DFT results

compound; space group; method; remark; energy of mixing from Mg5S3Se2 and Mg5S3Te2 in the Immm structure [meV/atom]
Mg5S3TeSe; Imm2; MS2; doubtful: it includes the strain energy of another functional's geometry; 13.17